The reaction Ru(EtCp)(dmpd) → C14H19Ru* + H* (by C-H scission; Ru(EtCp)(dmpd) = (2,4-dimethylpentadienyl)(ethylcyclopentadienyl)ruthenium) at a full inhibitor layer of butanethiol (bound by BuSH → C4H9S* + ½ H2; 6.1 per nm²) on bare Cu(111) (1.48 nm² cell, gas at 10 Pa) was studied in transition-state theory on r2SCAN+rVV10 (remark: not checked against measurements; a surface atom is drawn up, over an unknown barrier; from a constrained structure, not a true saddle; includes a rearrangement of the surface; the inhibitors move aside, over an unknown barrier; with estimated vibrations), where its Arrhenius activation energy of the reaction from the adsorbed state at 250 °C equals 4.34 eV, its log10(ν / s⁻¹) of the reaction out of the adsorbed state at 250 °C equals 14.1, its lg(k/s⁻¹) for the reaction starting from the adsorbed state, 250 °C equals -27.8 and its log10 of the reactive uptake coefficient at 250 °C equals -43.7.
Within transition-state theory on optB88-vdW//r2SCAN+rVV10, the reaction O-H* + MoOCl4 → O-MoOCl3* + HCl on aminated monoclinic HfO2(001), with 3.8 bridging NH2 and 3.8 bridging OH per nm² (1.06 nm² cell, gas at 10 Pa) (remark: r2SCAN+rVV10 missed its lab check on sticking probabilities; a higher saddle may lie on the way; an unconfirmed saddle; from a constrained structure, not a true saddle; the slab has a lower form; with estimated vibrations) is found to have an Arrhenius activation energy of the reaction from the adsorbed state at 250 °C of 0.08 eV, a lg(k/s⁻¹) for the reaction starting from the adsorbed state, 250 °C of 12.1 and a log10 of the reactive uptake coefficient at 250 °C of 0.0.